DFT results

r²SCAN gives iron-site copper (Cu_Fe) (next to 4 Fe and 8 Pt) in tetragonal Fe6CoPt2Ni (P4mm) (x_Cu = 16.7%) a density of states N(E) averaged over approximately E_F ± 0.4 eV of 0.560 states/eV per atom, a degree of spin polarisation around E_F of -46.96 %, a total spin moment m_s of the cell of 17.39 Bohr magnetons and a largest on-site spin moment of 3.166 Bohr magnetons. BEEF-vdW gives platinum-site zinc (Zn_Pt) in cubic Ti6PtSn (Pm-3) (substitution level 1/4) a density of states N(E) averaged over approximately E_F ± 0.4 eV of 1.196 states/eV per atom. r²SCAN predicts that TiTa2Si2 (P4/mbm) has a density of states N(E) averaged over approximately E_F ± 0.4 eV of 0.316 states/eV per atom. HISS gives tetragonal MnNi2Al3 (P4/mmm) a density of states N(E) averaged over approximately E_F ± 0.4 eV of 0.249 states/eV per atom, a degree of spin polarisation around E_F of 0.75 % and a largest on-site spin moment of 4.296 Bohr magnetons. MVS gives strontium-site potassium (K_Sr) in cubic perovskite strontium ferrate(IV) (substitution level 1/8) a density of states N(E) averaged over approximately E_F ± 0.4 eV of 0.191 states/eV per atom, a degree of spin polarisation around E_F of 0.90 % and a largest on-site spin moment of 3.393 Bohr magnetons. GFN1-xTB (tight binding) predicts that sulfur-site antimony (Sb_S) in triclinic Pt4SSe6Te (P1) (substitution level 1/4) has a density of states N(E) averaged over approximately E_F ± 0.4 eV of 0.316 states/eV per atom. WC predicts that Ti substituting for Cr (site 2 of 2) in MgCr4S8 (R-3m) (1 in 8) has a density of states N(E) averaged over approximately E_F ± 0.4 eV of 0.429 states/eV per atom, a degree of spin polarisation around E_F of 84.43 %, a total spin moment m_s of the cell of 18.09 Bohr magnetons and a largest on-site spin moment of 2.728 Bohr magnetons. HSEsol predicts that zirconium-site hafnium (Hf_Zr) in monoclinic ordered Zr0.5Ti0.5Se2 (P2/m) (substitution level 1/4) has a density of states N(E) averaged over approximately E_F ± 0.4 eV of 0.061 states/eV per atom. HSE predicts that Sc2SbS (R-3m) has a density of states N(E) averaged over approximately E_F ± 0.4 eV of 0.361 states/eV per atom. optB86b-vdW gives a neutral yttrium-site vacancy (V_Y) (next to 2 C and 1 N) in rhombohedral Y8C3N (R-3m) (simulation box of 24 atoms) a density of states N(E) averaged over approximately E_F ± 0.4 eV of 0.807 states/eV per atom. GGA-PBEsol predicts that a neutral rhodium-site vacancy (V_Rh) in tetragonal SrRh4Si3 (P4/mmm) (simulation box of 32 atoms) has a density of states N(E) averaged over approximately E_F ± 0.4 eV of 0.396 states/eV per atom. r²SCAN predicts that a neutral native platinum interstitial (Pt_i) in monoclinic SrPt3P (C2/m) (simulation box of 30 atoms) has a density of states N(E) averaged over approximately E_F ± 0.4 eV of 0.283 states/eV per atom. BLYP predicts that tetragonal BaMgCuAs2 (I-4m2) has a density of states N(E) averaged over approximately E_F ± 0.4 eV of 0.482 states/eV per atom. GGA-PBEsol gives titanium-site copper (Cu_Ti) in L12 titanium trialuminide (Pm-3m) (substitution level 1/8) a density of states N(E) averaged over approximately E_F ± 0.4 eV of 0.487 states/eV per atom. GGA-PBEsol predicts that iridium-site manganese (Mn_Ir) (site 1 of 3) in monoclinic MgSc6Ir5 (C2/m) (substitution level 1/10) has a density of states N(E) averaged over approximately E_F ± 0.4 eV of 0.554 states/eV per atom. DFT-LDA predicts that trigonal Ti5Ru7 (P-3m1) has a density of states N(E) averaged over approximately E_F ± 0.4 eV of 1.127 states/eV per atom. HSE predicts that sulfur-site phosphorus (P_S) (site 1 of 2) in tetragonal Sc4SiS3 (I4/mmm) (substitution level 1/12) has a density of states N(E) averaged over approximately E_F ± 0.4 eV of 0.276 states/eV per atom. r²SCAN predicts that neutral krypton in an interstitial position (Kr_i) in cubic Ca6InO8 (Fm-3m) (simulation box of 30 atoms) has a density of states N(E) averaged over approximately E_F ± 0.4 eV of 0.308 states/eV per atom. r²SCAN predicts that Mo2Ru3Co3 (P-6m2) has a density of states N(E) averaged over approximately E_F ± 0.4 eV of 0.841 states/eV per atom. BEEF-vdW predicts that a neutral nickel-site vacancy (V_Ni) (site 1 of 2) in orthorhombic La4Ni3Sb8 (Fmm2) (simulation box of 30 atoms) has a density of states N(E) averaged over approximately E_F ± 0.4 eV of 0.610 states/eV per atom. GGA-PBEsol gives vanadium-site iron (Fe_V) in a sheet of VPdTe4 (substitution level 1/6) a density of states N(E) averaged over approximately E_F ± 0.4 eV of 0.621 states/eV per atom, a degree of spin polarisation around E_F of 3.87 % and a largest on-site spin moment of 1.099 Bohr magnetons. r²SCAN predicts that neutral platinum on the silicon site (Pt_Si) (next to 3 Ir, 1 Pt and 5 Zr) in orthorhombic Zr2IrPtSi2 (Pmn2_1) (simulation box of 24 atoms) has a density of states N(E) averaged over approximately E_F ± 0.4 eV of 0.495 states/eV per atom. WC gives barium-site lanthanum (La_Ba) (site 1 of 2) in hexagonal BaAlGe (P6_3/mmc) (substitution level 1/16) a density of states N(E) averaged over approximately E_F ± 0.4 eV of 0.495 states/eV per atom. OFR2 gives Hf2NbVN4 (Cm) a density of states N(E) averaged over approximately E_F ± 0.4 eV of 0.264 states/eV per atom.